Computed values

wurtzite InAs (P6₃mc), -2% isotropic strain within the (0001) plane by PET-OMat-S+D3(BJ) (machine-learned potential) => energy relative to the unstrained cell 8.292 meV/atom, mean in-plane stress, positive in tension -2.358 GPa
tetragonal LiInO₂, +1.2% isotropic strain within the (001) plane by DFT (LDA) => energy relative to the unstrained cell 2.351 meV/atom, mean in-plane stress, positive in tension 2.943 GPa
TbAs (Fm3̄m), -0.75% isotropic strain within the (001) plane by SCAN (remark: doubtful: it includes the strain energy of another functional's geometry) => energy relative to the unstrained cell 6.144 meV/atom
Sn₂Si₃Ge₅ (R3m), +1.5% [0001] uniaxial strain by GFN1-xTB (tight binding) => energy relative to the unstrained cell 1.827 meV/atom, uniaxial stress, positive in tension 1.517 GPa
W2Mo2S7Te (P3m1), +0.75% biaxial strain in the (0001) plane by GFN1-xTB (tight binding) => energy relative to the unstrained cell 1.286 meV/atom, mean in-plane stress, positive in tension 1.557 GPa
InGaN2 (P3m1), -2.4% uniaxial strain along [1-100] by GFN1-xTB (tight binding) => energy relative to the unstrained cell 2.850 meV/atom, uniaxial stress, positive in tension -2.548 GPa
CdZnO₂ (Pmc2₁), +2.25% isotropic strain within the (010) plane by PBE+D3(BJ) => energy relative to the unstrained cell 4.954 meV/atom, mean in-plane stress, positive in tension 2.499 GPa
EuZn₂PAs (P3m1), +3.6% [112̄0]/[11̄00] shear strain by SevenNet-0 (machine-learned potential) => energy relative to the unstrained cell 2.276 meV/atom, shear stress 0.962 GPa
ZrNiSi₂ (Pmn2₁), -1.6% isotropic strain within the (001) plane by MACE-MPA-0 (machine-learned potential) => energy relative to the unstrained cell 6.099 meV/atom, mean in-plane stress, positive in tension -4.333 GPa
SbVC2, sheet, +2.4% biaxial strain in its plane by PET-MAD-S 1.6 (machine-learned potential) => energy relative to the unstrained cell 19.71 meV/atom, mean in-plane stress, positive in tension 5.176 N/m
Mo₂S₃Se (P3m1), -3% [11̄00] uniaxial strain by PBE+D3(BJ) => energy relative to the unstrained cell 11.00 meV/atom, uniaxial stress, positive in tension -6.692 GPa
PdNiGeSi (Pmn2₁), -1% isotropic strain within the (100) plane by PET-OMat-S (machine-learned potential) => energy relative to the unstrained cell 0.920 meV/atom, mean in-plane stress, positive in tension -0.998 GPa
cubic BP, -1% [110] uniaxial strain by DFT-PBE => energy relative to the unstrained cell 1.424 meV/atom, uniaxial stress, positive in tension -3.858 GPa
In₅GaN₆ (P3m1), -1% [112̄0] uniaxial strain by DFT-r2SCAN => energy relative to the unstrained cell 0.841 meV/atom, uniaxial stress, positive in tension -1.702 GPa
HfSTe, freestanding sheet, strained -1.2% along both in-plane axes by DFT-r2SCAN => energy relative to the unstrained cell 3.781 meV/atom, mean in-plane stress, positive in tension -1.005 N/m
2H-GaSb, +2.4% axial strain along [112̄0] at fixed cross-section by PBE+D3 => energy relative to the unstrained cell 4.684 meV/atom, uniaxial stress, positive in tension 2.053 GPa
CoPtPdZn (Pmm2), +2% isotropic strain within the (100) plane by DFT-r2SCAN (remark: doubtful: it includes the strain energy of another functional's geometry) => energy relative to the unstrained cell 19.01 meV/atom
Mg₅ZnO₆ (P31m), +2% isotropic strain within the (101̄0) plane by DFT-PBEsol => energy relative to the unstrained cell 4.857 meV/atom, mean in-plane stress, positive in tension 3.525 GPa
zinc-blende CdTe (F-43m), +2.4% uniaxial strain along [111], other dimensions held by PET-OMAD-S (machine-learned potential) => energy relative to the unstrained cell 4.036 meV/atom, uniaxial stress, positive in tension 1.554 GPa
ScBi₂FeO₆ (R3), under biaxial strain of +2.25% in the (0001) plane, other dimensions fixed by DFT-PBEsol (remark: not the ground state; doubtful) => energy relative to the unstrained cell 12.70 meV/atom
Ga₂AlP₃ (I4̄m2), +1% axial strain along [100] at fixed cross-section by DFT-PBEsol => energy relative to the unstrained cell 0.916 meV/atom, uniaxial stress, positive in tension 1.589 GPa
Al₂AsSb (Cm), +1.6% isotropic strain within the (100) plane by DFT-PBEsol => energy relative to the unstrained cell 5.145 meV/atom, mean in-plane stress, positive in tension 1.975 GPa
tetradymite-type Sb₂SeTe₂, -0.8% isotropic strain within the (0001) plane by vdW-DF-C09 => energy relative to the unstrained cell 0.842 meV/atom, mean in-plane stress, positive in tension -0.611 GPa
AgBiCl₄, freestanding sheet, uniaxial strain of +4% parallel to the shortest primitive vector by PET-OMat-S (machine-learned potential) => energy relative to the unstrained cell 5.589 meV/atom, uniaxial stress, positive in tension 0.872 N/m